Simulation summary

Within DFT-r2SCAN, B2 Rh2 Sr1 (010) (#70) (4.7 Å film) is found to have a calculated VBM–CBM gap of 0.00 eV.
A Be$_{Zn}^{×}$ center (site 1 of 2) in Be1 Mg1 Te4 Zn2 (#156) (32-atom cell, from the pure elements) was studied in r2SCAN+SOC (remark: doubtful: it includes the strain energy of another functional's geometry), where its defect formation enthalpy ΔH$_f$ equals 0.34 eV.
Al substituting for B in YbBO3 (R-3c) (1 in 8) was studied in DFT-PBEsol, where its substitution energy E$_{sub}$ equals 0.08 eV.
Within DFT-HSE06, In1 S1 Sc2 (11$\bar{2}$0) (#166) (3.5 Å film) (remark: doubtful: it includes the strain energy of another functional's geometry) is found to have a surface energy γ of 1.19 J m⁻².
KNi2Sb2P2 (Immm) was studied in DFT-PBEsol, where its Debye temperature from elastic constants equals 264.8 K.
Within r2SCAN+D4, B1 Ca2 F1 N2 (001) (#62) (5.0 Å film) is found to have a surface energy γ of 1.37 J m⁻².
Within r2SCAN+rVV10, Al6 Cu1 Ni3 (#38) (remark: doubtful: it includes the strain energy of another functional's geometry) is found to have a mixing energy relative to Ni$_2$Al$_3$ and Cu$_2$Al$_3$ in the I4/mmm structure of 4.490 meV per atom.
A Sb$_{Se}^{×}$ center (site 2 of 2) in In4 Sb1 Se3 (#139) (32-atom cell, from the pure elements) was studied in WC (remark: doubtful: it includes the strain energy of another functional's geometry), where its defect formation enthalpy ΔH$_f$ equals 0.94 eV.
Within DFT-HSE06, a Zr$_{Cu}$ center in Cu3 Pt1 (#221) (1 in 24) is found to have a near-Fermi-level density of states (DOS, window half-width ≈ 0.4 eV) of 0.203 states/eV per atom.
Within DFT-PBEsol, a Sc$_{i}^{×}$ center in Al1 Pt4 Sc2 Si3 (#115) (40-atom cell, from the pure elements) is found to have a defect formation enthalpy ΔH$_f$ of 1.99 eV.
Zn substituting for Co (site 1 of 2) in Ti6Co7Al16 (Fm-3m) (1 in 7) was studied in DFT-HSE06, where its near-Fermi-level density of states (DOS, window half-width ≈ 0.4 eV) equals 0.275 states/eV per atom.
Within DFT-r2SCAN, Au2 Mg7 Pt2 (#44) is found to have a unit-cell parameter a of 4.296 Å, a b-axis lattice constant of 12.53 Å and a cell length c of 7.422 Å.
Within DD-PBE0, a S$_{Se}^{×}$ center (site 2 of 3) in S2 Se3 Te1 Zn6 (#8) (36-atom cell) is found to have a calculated largest energy gap near the Fermi level of 2.102 eV and a calculated energy gap between occupied and unoccupied states of 2.102 eV.
Within DFT-PBEsol, LaCoC2 (Cc) is found to have a formation energy of -0.34 eV per atom.
A Re$_{Mn}$ center in Cu4 Mn1 Pd1 (#216) (1 in 4) was studied in DFT (LDA) (remark: doubtful: it includes the strain energy of another functional's geometry), where its substitution energy E$_{sub}$ equals 0.44 eV.
Within DFT-HSE06, a neutral Ti vacancy in BaTiN2 (P4/nmm) (32-atom cell, from the pure elements) (remark: doubtful: it includes the strain energy of another functional's geometry) is found to have a defect formation enthalpy ΔH$_f$ of 11.50 eV.